| Formula | Symmetry | Case | Functional | Remark | Result |
|---|---|---|---|---|---|
| LiPd2Ni9 | P-3m1 | on the lattice of LiPd2Cu9 | PBEsol | - | electronic DOS in a window of about ±0.4 eV centered on the Fermi energy 1.417 states/eV per atom; spin polarization near E<sub>F</sub> -60.54 %; maximum spin magnetic moment on a single atom 0.646 μ_B |
| YAu3B2 | P6/mmm | - | AM05 | - | electronic DOS in a window of about ±0.2 eV centered on the Fermi energy 0.542 states/eV per atom |
| Cu<sub>2</sub>Ga | P-3m1, trigonal | - | PET-OMAD-S (machine-learned potential) | without LO-TO splitting | highest phonon wavenumber at q = 0 (without LO–TO splitting) 215 cm-1 |
| BaLi<sub>2</sub>P<sub>2</sub>Sr | Imm2, #44 | - | PBEsol | - | transverse acoustic velocity v<sub>T</sub> in polycrystalline form 3.070 km/s; Debye temperature derived from elastic moduli 353.9 K; hole conductivity effective mass (directional harmonic mean) 0.255 m0 |
| Mo<sub>2</sub>S<sub>2</sub>SeTe | Cm, monoclinic | +1% (100) biaxial strain | r2SCAN+D3(BJ) | - | E(ε) − E(0) 2.821 meV atom⁻¹; average in-plane stress (tensile positive) 2.209 GPa |
| MgGaAlS<sub>3</sub>Te | P1, triclinic | - | r2SCAN | - | V/N 25 Å³ per atom |
| Cd<sub>2</sub>HgMgS<sub>4</sub> | R3m, rhombohedral | - | PBEsol | - | density ρ 4.934 g/cm3; mean nearest-neighbor separation 2.496 Å; lattice parameter along the a axis 4.105 Å; c 39.99 Å; average distance from the Mg site to its 4 nearest neighbors 2.468 Å |
| SrHfO3 | R-3c | - | r2SCAN | without LO-TO splitting | highest phonon wavenumber at q = 0 (without LO–TO splitting) 825 cm-1 |
| delafossite CuGaO<sub>2</sub> | R-3m, rhombohedral | -0.5% (10-10) biaxial strain | PET-OMat-S+D3(BJ) (machine-learned potential) | - | E(ε) − E(0) 0.666 meV atom⁻¹; average in-plane stress (tensile positive) -1.928 GPa |
| Pb3S2Se | I4/mmm | at 4 GPa | PBEsol | - | V/N 25 Å³ per atom |
| Ga<sub>2</sub>BP<sub>3</sub> | P3m1, trigonal | - | PBEsol | - | V/N 17 Å³ per atom |
| Sc<sub>2</sub>InAlN<sub>4</sub> | P4mm, tetragonal | - | TASK | - | hole conductivity effective mass (directional harmonic mean) 0.565 m0 |
| HfNb<sub>5</sub> | Cmmm, orthorhombic | at a pressure of 7.5 GPa | r2SCAN | - | V/N 18 Å³ per atom |
| TaPd<sub>2</sub> | Immm, orthorhombic | - | HSE06 | - | electronic DOS in a window of about ±0.2 eV centered on the Fermi energy 0.454 states/eV per atom; average v<sub>F</sub> 6.071 10⁵ m/s |
| Ga3AlAs2Sb2 | Pmm2 | - | mBEEF | - | formation energy from the elements -0.3 eV per atom |
| Lu<sub>2</sub>HfO<sub>5</sub> | C2/c, monoclinic | constrained to the Lu<sub>2</sub>TiO<sub>5</sub> lattice | SevenNet-l3i5 (machine-learned potential) | without LO-TO splitting | highest phonon wavenumber at q = 0 (without LO–TO splitting) 766 cm-1 |